Computed values

1L-InOCl/1L-GeSe by r²SCAN+rVV10 with HSE06 band edges (remark: this method failed a lab check: barrier for holes) => valence band offset of GeSe with respect to InOCl 3.70 eV